{"formula": "Nb_Rh at the Σ5 (310)[001] STGB of CsCl-type RhAl", "case": "1 solute atom per 0.84 nm²", "xc": "PBEsol", "remark": "not checked against measurements", "ΔE_seg for the lowest-energy segregation site, bulk RhAl substitutional reference (negative = attractive) [eV]": -1.73}
{"formula": "Cu-for-Al substitution at the coincidence-site-lattice interface of RhAl(110) with O-terminated α-quartz SiO2(0001)", "case": "area per solute 1.25 nm², supercell with 10:6 surface cells, rotation angle 0°, in-plane strains in SiO2 of 0.9% and -1.1%", "xc": "r2SCAN", "remark": "not checked against measurements; an idealized interface, with no sites tried inside the SiO2; the partner has distorted", "ΔE_seg for the lowest-energy segregation site, bulk RhAl substitutional reference (negative = attractive) [eV]": 0.76}